{"compound": "MgZnO2:Ce (Pmc2₁, No. 26) with Ce substituting for 3.12% of the Mg (6.6×10²⁰ cm⁻³)", "system": "ordered alloy, neutral dopants in a periodic supercell, undoped r2SCAN lattice parameters, without SOC", "method": "r2SCAN meta-GGA", "remark": "not checked against measurements", "mean energy of the majority-spin Ce d level in the conduction band (above the valence band edge) [eV]": 6.04, "bottom of the majority-spin Ce d level in the conduction band (above the valence band edge) [eV]": 5.96, "top of the majority-spin Ce d level in the conduction band (above the valence band edge) [eV]": 6.12, "filling of the majority-spin Ce d level in the conduction band [%]": 0.0, "share on Ce of the majority-spin Ce d level in the conduction band [%]": 49}